* wurtzite GaN [P63mc], Li on Ga's site next to Mn on Ga's site, charge 0, spin 1, about Cs symmetry, nucleus: Ga with 4 N at 1.93 to 2.01 Å, 3.2 Å from the atom with the most spin, mean of 2 alike: DD-PBE0 on HSE06 geometries e²qQ/h for ⁶⁹Ga 19.9 MHz, net spin within the atom's Voronoi cell 0.009 electrons
* beta-Ga2O3 [C2/m], C on O's site next to C on O's site, charge +1, spin 1/2, on the O site with 3 Ga at a mean 1.91 Å and the O site with 3 Ga at a mean 1.91 Å, about Ci symmetry, nucleus: Ga with 3 O at 1.81 to 1.87 Å and 1 C at 1.97 Å, 1.97 Å from the atom with the most spin, mean of 2 alike: PBEsol on HSE06 geometries e²qQ/h for ⁶⁹Ga -17.6 MHz, net spin within the atom's Voronoi cell 0.080 electrons